First-principles data

TiTa2O6 [P42/mnm] by r2SCAN+U => frequency of the lowest-lying optical mode 52 1/cm
InSbTe₃ [R3m, #160] by r2SCAN => elastic shear modulus 9 GPa, Young's modulus 22 GPa
AgAl₃Sb₂Te₂ [P4̄m2, #115], temperature: 300 by r2SCAN+rVV10 => c-axis κ_lat at 300 K from first-principles Boltzmann transport (r²SCAN) 1.33 W/m·K
CsPrMgCd₂S₅ [P3m1, #156] by r2SCAN => mass per unit volume 4.12 g cm⁻³, formation energy ΔEcp relative to the most competing phases 35 meV per atom